Calculated properties

Ru2SrGe2 (space group I4/mmm) by PBEsol => bulk resistivity at room temperature 29 μΩ-cm
Fe6AlGaSi4 (space group I4/mmm), -1.5% uniaxial strain along [001] by r2SCAN => a-axis lattice constant 3.910 Å, unit-cell parameter c 16.47 Å, mass per unit volume 7.175 g/cm3, mean distance to the closest neighbouring atom 2.358 Å, smallest first-neighbour distance of gallium 2.454 Å, longest center-to-vertex distance in the Ga coordination polyhedron 2.765 Å
Cd2Cu2Ba2S5 (space group C2/m), +2% [001] uniaxial strain by PBEsol => lowest q = 0 optical phonon frequency ν_opt (minus sign if imaginary) 34.47 1/cm
Ti2ZrMoC4 (space group Pmmm) by PBEsol+DMFT => max. long-lived d moment (PM state) 0.081 μB, largest equal-time local magnetic moment of any d shell 1.723 μB, quasiparticle mass enhancement factor m*/m_b 1.064
AlGaScN3 (space group I4mm), +0.8% [001] uniaxial strain by PBE0 => theoretical minimum direct energy gap 2.756 eV
NbZr5C2N4 (space group Amm2) by r2SCAN => atomic volume 13 Å3/atom
NiRuCaO6 (space group P312), constrained to the BaRuNiO6 lattice by SCAN+rVV10 => electronic DOS in a window of about ±0.2 eV centered on the Fermi energy 0.368 states/eV per atom, electron spin polarization in an energy window around E_F 100 %, highest spin magnetic moment among all atomic sites 1.371 μB
Sn3Si7 (space group R3m) by r2SCAN => bulk modulus K 73 GPa